DFT results

DFT (r2SCAN) predicts that the recoil ejection of F from the surface of fluorinated α-Al2O3(0001), with 15.3 bridging F per nm² (kick 50° from the outward normal at a random open azimuth to the F atom, which has 2 F-Al bonds to the surface and is outermost, 1.37 nm² cell at 0 K) has a mean length of its F-Al bonds to the surface (before the kick) of 1.80 Å, a Bader charge of the kicked F (before the kick) of -0.86 e and a mean Bader charge of the Al bonded to it (before the kick) of 2.52 e.

hybrid DFT (HSE06) gives N on O's site near the interface of amorphous Al2O3 on amorphous InGa3Zn2O8 (1.8 Å into the amorphous Al2O3 from interface 1, at a site bonded to 2 Al + 1 Ga) (remark: one site in one model; includes a wider rearrangement of the stack; not converged with the cell's size; this method missed its lab check) an effective correlation energy U (charge +2) of 0.68 eV.

r²SCAN on RPBE geometries gives substitutional Nb on the Ni site at the 1/2⟨110⟩ edge dislocation in cubic Ni (#225) (slip vector 1/2⟨110⟩ on (111), line sense along ⟨112⟩, one defect per 8.7 Å of dislocation length) (remark: this method missed its lab check) a binding energy to the dislocation (positive if they attract) of 0.63 eV.

HSE06 on r²SCAN geometries predicts that an O atom (bonded to 1 In, 1 Ga and 1 Zn; 3.62 Å from the defect) at an O vacancy with one H 3.1 Å away (charge -1; as H on metal; the missing O was bonded to 2 Ga and 1 Zn; the metals nearest to the vacant site are In at 1.8 Å, Zn at 2.1 Å, Ga at 2.7 Å, In at 3.0 Å and Ga at 3.1 Å) in non-crystalline In–Ga–Zn oxide with [In]:[Ga]:[Zn] = 1:1:2 (remark: such values missed their lab check; a learned potential made the glass; it may ionize in a larger cell; metals trap two of the electrons, and in HSE06 such forms are almost never as stable as charge +1) has a quadrupole coupling C_Q of ¹⁷O of 4.79 MHz.

HSE06 on r²SCAN geometries gives nickel interstitial in hydrogenated SiCN glass, 39 at.% hydrogen (in charge state 0, mean value across supercells) (remark: not checked against measurements; the glass is a bond-switching model) a barrier to migrate 10 Å from its lowest site of 1.78 eV.

HSE06 ΔSCF on r²SCAN+rVV10 geometries predicts that an Al atom (bonded to 2 C and Cl, and to N of the surface) of intact adsorbed AlMe2Cl on bare GaN(10-10) surface (surface coverage 1.01 nm⁻²) (remark: its lab check passed, but had no case like this; its calibration, in a metal, may not carry over; at best metastable, as a reacted form is lower) has a core-level Al 2p3/2 binding energy (from the vacuum level of the adsorbate-free surface, calibrated to one measured line) of 77.83 eV.

r²SCAN with semicore states predicts that the 60 Zn atoms in Ga-Zn-O in the amorphous phase (Ga:Zn at. ratio 1:5) (melt-quench model no. 4, without defects) (remark: such values missed their lab check; a learned potential made the glass) has a mean size of the quadrupole coupling C_Q of ⁶⁷Zn (over all) of 23.6 MHz, a mean size of the quadrupole coupling C_Q of ⁶⁷Zn (over the 4 bonded to 3 O) of 55.3 MHz, a mean size of the quadrupole coupling C_Q of ⁶⁷Zn (over the 53 bonded to 4 O) of 21.1 MHz and a mean size of the quadrupole coupling C_Q of ⁶⁷Zn (over the 3 bonded to 5 O) of 24.2 MHz.

ωB97X-D3(BJ) gives the gas-phase reaction of (η5-C5H5)Rh(CO)2 with HBr to form RhBr(CO)2 and C5H6 a Rh-C distance (reacting bond in the first reactant) of 2.23 Å, a Rh-C Mayer bond order (reacting bond in the first reactant) of 1.68, a Hirshfeld charge on the Rh in the first reactant of 0.21 e, a H-Br distance (reacting bond in the second reactant) of 1.42 Å and a H-Br Mayer bond order (reacting bond in the second reactant) of 0.99.

rev-vdW-DF2 gives the band of the Si-O stretch of OH bonded to Si (the higher in wavenumber of 2 such; one mode per cell) at the reacting site after the step O-H* + O-Hf(OH)3* → (O)2Hf(OH)2* + H2O (earlier: HfCl4 binds at O-H and loses Cl as HCl, then H2O replaces the grafted group's Cl with OH, releasing HCl (three times)) on amorphous SiO2 with 4.1 OH per nm² (1.5 nm² cell) (remark: such values missed their lab check in r2SCAN+rVV10; one small patch, and a learned potential made the glass; the product may have lower forms) a harmonic wavenumber of 1040 cm-1.

r²SCAN+rVV10 predicts that F-substituted hydroxylated MgO(111) (13.1 bridging OH/nm² before substitution, 6.6 OH/nm² replaced) (surface area of 0.92 nm² per cell) has a highest occupied level of the slab's upper half (relative to vacuum) of -5.70 eV and a lowest unoccupied level of the slab's upper half (relative to vacuum) of -0.56 eV.

transition-state theory with Eckart tunneling on PW6B95-D3(BJ)//ωB97X-D3(BJ) predicts that the gas-phase protolysis InClI2 + HI → InI3 + HCl (remark: the same calculation in ωB97M-V missed its lab check on rates; overstated, as the saddle lies below the reactants) has a log10 of the rate constant in cm³ molecule⁻¹ s⁻¹ (100 °C, high-pressure limit) of -12.1, a log10 of the rate constant in cm³ molecule⁻¹ s⁻¹ (200 °C, high-pressure limit) of -12.4, a log10 of the rate constant in cm³ molecule⁻¹ s⁻¹ (300 °C, high-pressure limit) of -12.6 and a log10 of the rate constant in cm³ molecule⁻¹ s⁻¹ (400 °C, high-pressure limit) of -12.7.

ωB97X-D3(BJ) predicts that the gas-phase oxygen transfer NbHCp2 + N2O → NbH(O)Cp2 + N2 has a Hirshfeld charge on the Nb in the first reactant of 0.39 e, a N-O distance (reacting bond in the second reactant) of 1.18 Å, a N-O Mayer bond order (reacting bond in the second reactant) of 1.74 and a Hirshfeld charge on the N at the reaction site in the second reactant of 0.22 e.